DFT results

vdW-DF predicts that trigonal Sn$_{3}$ZrS$_{4}$Se$_{4}$ (No. 164) has a calculated VBM–CBM gap of 0.60 eV.
PBE+D3 predicts that ceria (CeO2) (Fm-3m) (+0.5% biaxial strain in the (111) plane) has an energy difference ΔE with respect to the unstrained lattice of 0.440 meV atom⁻¹ and a half-trace of the in-plane stress tensor (compression negative) of 1.034 GPa.
DFT (PBE) predicts that cubic lanthanum hexaboride (No. 221) (remark: without LO-TO splitting) has a top zone-centre optical mode of 1254 cm⁻¹. Experimentally, LaB6 (Pm-3m) has a highest zone-centre phonon of 1258 cm⁻¹ (A1g, highest Raman-active mode, Raman scattering).
SCAN gives PtNiGeSi (Pm) (+1.2% biaxial strain in the (001) plane) a calculated VBM–CBM gap of 0.00 eV.
DFT (PBE) predicts that tetragonal W$_{3}$MoGeSi$_{7}$ (No. 107) has a lattice parameter a of 4.583 Å, a c lattice constant of 15.82 Å, a ρ of 9.159 g/cm^3, an average nearest-neighbor distance ⟨d$_{NN}$⟩ of 2.609 Å, a distance from silicon to the closest atom in its first coordination shell of 2.585 Å and a longest Si–neighbour distance in the first coordination sphere of 2.705 Å.
PET-OMat-S (machine-learned potential) predicts that Pd2GeSi (P21) (-2.4% biaxial strain in the (001) plane) has a V/N of 15.9 Å³ per atom.
PBE+D3(BJ) predicts that orthorhombic W$_{3}$MoS$_{8}$ (No. 44) (-1.6% biaxial strain in the (010) plane) has a lattice parameter a of 3.102 Å, a cell length b of 24.35 Å, a c lattice constant of 5.374 Å, a ρ of 7.395 g/cm^3, an average nearest-neighbor distance ⟨d$_{NN}$⟩ of 2.395 Å and a distance from sulfur to the closest atom in its first coordination shell of 2.391 Å.
DFT (PBEsol) gives tetragonal PbSnTi$_{2}$O$_{6}$ (No. 123) a ρ of 7.181 g/cm^3, an average nearest-neighbor distance ⟨d$_{NN}$⟩ of 2.114 Å, a lattice parameter a of 3.912 Å, a c lattice constant of 7.822 Å and a mean distance d$_{avg}$ of the 6 nearest atoms from the Ti site of 1.956 Å.
PBE+D3(BJ) gives MgCd2Zn3O6 (P3m1) (remark: doubtful: the gap is so narrow that the bands may be inverted) a hole effective mass m$_{h}$* harmonically averaged over directions of 0.476 mₑ.
DFT (PBEsol) predicts that MgZnSe2 (P3m1) (P3m1 order with 12% unlike pairs) has an E$_{f}$ of -0.90 eV/atom.
r2SCAN meta-GGA predicts that monoclinic YGaO$_{3}$ (No. 12) has an electron effective mass m* of 0.41 mₑ.
DFT (PBE) gives YFeGa3 (P4/mmm) a lattice parameter a of 6.373 Å and a c lattice constant of 6.342 Å.
PET-OMAD-S (machine-learned potential) predicts that TiW (Cmmm) has a V/N of 15.6 Å³ per atom.
DFT (PBEsol) gives Cs4TiSnCl12 (P4/mmm) a V/N of 29.8 Å³ per atom.
vdW-DF2 gives orthorhombic Ag$_{2}$NiGeO$_{4}$ (No. 25) (remark: doubtful: it includes the strain energy of another functional's geometry) an E$_{f}$ of -0.83 eV/atom.
PBE+U gives Ag3Cu2Cl5 (C2/m) (remark: doubtful) a hole effective mass m$_{h}$* harmonically averaged over directions of 1.268 mₑ.